| compound | system | functional | remark | energy of reaction with all species adsorbed separately [eV] |
|---|---|---|---|---|
| the reaction CH3CH2OH* → CH3CHOH* + H* on Ru(0001) precovered with 2.0 CH2CHCHCH2 per nm² | 1.02 nm² cell | r2SCAN+rVV10//rev-vdW-DF2 | not checked against measurements | -0.30 |
| dissociation of adsorbed CHCHCHCHCHC into adsorbed CCHCHCHCHC and H on the Al/Ru-terminated RuAl(110) surface | - | optB88-vdW//rev-vdW-DF2 | not checked against measurements | -0.24 |
| the reaction Ir(cyclo[C(CHCH3)CHCHCHCH])* → Ir* + cyclo[C(CHCH3)CHCHCHCH]* on Ir(111) precovered with 3.9 N per nm² | 1.03 nm² cell | optB88-vdW//rev-vdW-DF2 | this method puts whole depositions too far uphill | 0.38 |